r2SCAN + T-matrix and Boltzmann transport predicts that Ru on Zn's site in wurtzite ZnO (P63mc) (charge +2, no free-carrier scattering, 1e20 defects/cm³) (remark: this method missed its lab check on dopants that give free carriers) has a mean phonon-defect scattering rate from the mass change alone (1.5 THz) of 0.37 ns⁻¹, a mean phonon-defect scattering rate from the mass change alone (2 THz) of 1.7 ns⁻¹, a mean phonon-defect scattering rate from the mass change alone (3 THz) of 14 ns⁻¹ and a mean phonon-defect scattering rate from the mass change alone (4 THz) of 11 ns⁻¹.